Compound	Space group	Theory	Result
tetragonal LaNiPdSb₂	P4/nmm	r2SCAN	Ni quadrupolar coupling magnitude 3.26 MHz; highest NQR transition frequency for Ni 1.63 MHz; electric field gradient Vzz at Pd -2.42 ×10²¹ V/m²; η of the EFG at Pd 0.00; Pd quadrupolar coupling magnitude 38.6 MHz; highest NQR transition frequency for Pd 11.6 MHz
tetragonal K₄Ru₂OF₁₀	I4/mmm	r2SCAN	O quadrupolar coupling magnitude 0.491 MHz; highest NQR transition frequency for O 0.147 MHz
orthorhombic TiCrB₄	Immm	r2SCAN	Cr quadrupolar coupling magnitude 8.27 MHz; highest NQR transition frequency for Cr 4.14 MHz; electric field gradient Vzz at B 0.55 ×10²¹ V/m²; η of the EFG at B 0.34; B quadrupolar coupling magnitude 0.544 MHz; highest NQR transition frequency for B 0.278 MHz
hexagonal HfAuAl	P6̄2m	r2SCAN	Al quadrupolar coupling magnitude 2.89 MHz; highest NQR transition frequency for Al 0.859 MHz
orthorhombic ordered Cs₀.₅Rb₀.₅PbF₃	Amm2	r2SCAN	Rb quadrupolar coupling magnitude 17.6 MHz; highest NQR transition frequency for Rb 8.81 MHz; electric field gradient Vzz at Pb -15.5 ×10²¹ V/m²; η of the EFG at Pb 0.02
orthorhombic IrAsS	Pca2₁	r2SCAN	S quadrupolar coupling magnitude 8.66 MHz; highest NQR transition frequency for S 4.34 MHz
orthorhombic C₁₅H₆CuN₇S	Pmn2₁	r2SCAN+rVV10	S quadrupolar coupling magnitude 36.2 MHz; highest NQR transition frequency for S 18.3 MHz
Tl2ScInO6	R3	r2SCAN	In quadrupolar coupling magnitude 37.8 MHz; highest NQR transition frequency for In 6.30 MHz
monoclinic CsHf₂Br₉	P2/c	r2SCAN+rVV10	Hf quadrupolar coupling magnitude 356 MHz; highest NQR transition frequency for Hf 74.4 MHz
tetragonal Ta₄MnSi	P4/mcc	r2SCAN	Mn quadrupolar coupling magnitude 22.3 MHz; highest NQR transition frequency for Mn 6.68 MHz; electric field gradient Vzz at Si 3.85 ×10²¹ V/m²; η of the EFG at Si 0.00
monoclinic NiSb₂F₈	C2/c	r2SCAN+U	Sb quadrupolar coupling magnitude 478 MHz; highest NQR transition frequency for Sb 143 MHz
tetragonal NaPuMoO₄(SO₄)	I4̄	r2SCAN+U	Mo quadrupolar coupling magnitude 2.95 MHz; highest NQR transition frequency for Mo 0.882 MHz; electric field gradient Vzz at S 0.88 ×10²¹ V/m²; η of the EFG at S 0.19; S quadrupolar coupling magnitude 1.47 MHz; highest NQR transition frequency for S 0.740 MHz
monoclinic BaGaBi₂	C2/c	r2SCAN+rVV10	Ga quadrupolar coupling magnitude 6.21 MHz; highest NQR transition frequency for Ga 3.39 MHz; electric field gradient Vzz at Bi 45.7 ×10²¹ V/m²; η of the EFG at Bi 0.52; Bi quadrupolar coupling magnitude 466 MHz; highest NQR transition frequency for Bi 75.9 MHz
monoclinic BaSrSiS₄	P2₁/m	r2SCAN+rVV10	Sr quadrupolar coupling magnitude 30.7 MHz; highest NQR transition frequency for Sr 4.96 MHz; electric field gradient Vzz at Si 0.34 ×10²¹ V/m²; η of the EFG at Si 0.03
tetragonal ordered BaAu₂In₀.₅Ga₁.₅	P4̄m2	r2SCAN	In quadrupolar coupling magnitude 83.4 MHz; highest NQR transition frequency for In 13.9 MHz
monoclinic CsCrP₂O₇	P2₁/c	r2SCAN+U	Cr quadrupolar coupling magnitude 2.47 MHz; highest NQR transition frequency for Cr 1.25 MHz
rhombohedral Li₈Zn₂Ge₃	R3̄c	r2SCAN	Ge quadrupolar coupling magnitude 23.5 MHz; highest NQR transition frequency for Ge 3.80 MHz
triclinic NaLi₂BP₂O₈	P1̄	r2SCAN	B quadrupolar coupling magnitude 0.300 MHz; highest NQR transition frequency for B 0.160 MHz
orthorhombic BaMg₂Ag₃	Cmcm	r2SCAN	Mg quadrupolar coupling magnitude 2.60 MHz; highest NQR transition frequency for Mg 0.720 MHz
tetragonal SrZn₂In₂	I4/mmm	r2SCAN	Zn quadrupolar coupling magnitude 6.32 MHz; highest NQR transition frequency for Zn 1.90 MHz; electric field gradient Vzz at In 2.58 ×10²¹ V/m²; η of the EFG at In 0.00; In quadrupolar coupling magnitude 48.1 MHz; highest NQR transition frequency for In 8.02 MHz
scheelite-type ErCrO₄	-	r2SCAN+U	O quadrupolar coupling magnitude 3.26 MHz; highest NQR transition frequency for O 0.911 MHz
MgZnSeS	P3m1	r2SCAN	Zn quadrupolar coupling magnitude 2.67 MHz; highest NQR transition frequency for Zn 0.802 MHz; electric field gradient Vzz at Se -6.69 ×10²¹ V/m²; η of the EFG at Se 0.00; electric field gradient Vzz at S 3.25 ×10²¹ V/m²; η of the EFG at S 0.00
tetragonal ScTi₂Ir₃	P4/mmm	r2SCAN	Ti quadrupolar coupling magnitude 3.60 MHz; highest NQR transition frequency for Ti 0.772 MHz
hexagonal SrPd₂Ag₃	P6/mmm	r2SCAN	Pd quadrupolar coupling magnitude 78.5 MHz; highest NQR transition frequency for Pd 23.6 MHz; electric field gradient Vzz at Ag 10.5 ×10²¹ V/m²; η of the EFG at Ag 0.55
rhombohedral Na₃NiRh₃S₈	R3̄m	r2SCAN	Ni quadrupolar coupling magnitude 3.32 MHz; highest NQR transition frequency for Ni 1.66 MHz; electric field gradient Vzz at Rh 3.32 ×10²¹ V/m²; η of the EFG at Rh 0.81
tetragonal Nb₂NiZn	P4/mmm	r2SCAN	Ni quadrupolar coupling magnitude 8.23 MHz; highest NQR transition frequency for Ni 4.11 MHz; electric field gradient Vzz at Zn -2.94 ×10²¹ V/m²; η of the EFG at Zn 0.00; Zn quadrupolar coupling magnitude 8.67 MHz; highest NQR transition frequency for Zn 2.60 MHz
cubic Ca₃Ni₄Ge₄	I4̄3m	r2SCAN	Ni quadrupolar coupling magnitude 1.58 MHz; highest NQR transition frequency for Ni 0.788 MHz; electric field gradient Vzz at Ge -11.4 ×10²¹ V/m²; η of the EFG at Ge 0.00; Ge quadrupolar coupling magnitude 53.9 MHz; highest NQR transition frequency for Ge 8.98 MHz
tetragonal CsRb₂I₂Br	I4/mmm	r2SCAN+rVV10	Rb quadrupolar coupling magnitude 0.481 MHz; highest NQR transition frequency for Rb 0.240 MHz; electric field gradient Vzz at I -1.04 ×10²¹ V/m²; η of the EFG at I 0.00; I quadrupolar coupling magnitude 17.4 MHz; highest NQR transition frequency for I 5.21 MHz
orthorhombic ordered NaMg₀.₅Zn₀.₅Bi	Ibam	r2SCAN+rVV10	Mg quadrupolar coupling magnitude 1.50 MHz; highest NQR transition frequency for Mg 0.451 MHz; electric field gradient Vzz at Zn 1.34 ×10²¹ V/m²; η of the EFG at Zn 0.42; Zn quadrupolar coupling magnitude 3.95 MHz; highest NQR transition frequency for Zn 1.15 MHz
Sc4Hf3ZrN8	R-3m	r2SCAN	Zr quadrupolar coupling magnitude 0.960 MHz; highest NQR transition frequency for Zr 0.288 MHz
LaNi2Cu2	I4/mmm	r2SCAN	Ni quadrupolar coupling magnitude 13.6 MHz; highest NQR transition frequency for Ni 6.80 MHz; electric field gradient Vzz at Cu 0.81 ×10²¹ V/m²; η of the EFG at Cu 0.00; Cu quadrupolar coupling magnitude 4.29 MHz; highest NQR transition frequency for Cu 2.15 MHz
tetragonal TiNi₄Ga₃	P4/mmm	r2SCAN	Ni quadrupolar coupling magnitude 4.60 MHz; highest NQR transition frequency for Ni 2.31 MHz